{"formula": "hexagonal Au3 Ni2 Ti3", "sg": "P6̄2m", "xc": "HSE06", "mean atomic volume [Å^3/atom]": 15.1}
{"formula": "zinc-blende ZnSe", "sg": "F4̄3m", "case": "uniaxial [001] strain of -1.5%", "xc": "SOGGA", "remark": "doubtful", "static εr": 10.1, "expt.": "unstrained ZnSe (cubic, F-43m): static permittivity = 9.1 (300 K)"}
{"formula": "orthorhombic Ag5 Pt1", "sg": "Cmmm", "xc": "N12", "mean atomic volume [Å^3/atom]": 16.7}
{"formula": "RhPt3", "sg": "Pm-3m", "xc": "HSE06", "DOS near EF (about ±0.2 eV) [states/eV per atom]": 1.308}
{"formula": "tetragonal Au1 V1", "sg": "P4/nmm", "case": "in the TiAu lattice", "xc": "PBEsol", "avg. NN distance rNN [Å]": 2.730, "average distance from the V site to its 14 nearest neighbors [Å]": 2.934}
{"formula": "orthorhombic ordered AlAs₀.₈Sb₀.₂", "sg": "Imm2", "xc": "r2SCAN+D3(BJ)", "ΔHf [eV/atom]": -0.51}
{"formula": "orthorhombic O8 Si1 Ti1 Zr2", "sg": "Imm2", "xc": "PBEsol", "remark": "doubtful", "CBM effective mass [m_0]": 1.56}
{"formula": "Cd4Zn3S6Se", "sg": "R3m", "case": "+1% biaxial strain in the (0001) plane", "xc": "PBEsol", "strain energy [meV per atom]": 1.505, "average in-plane normal stress (+ tensile, − compressive) [GPa]": 1.054}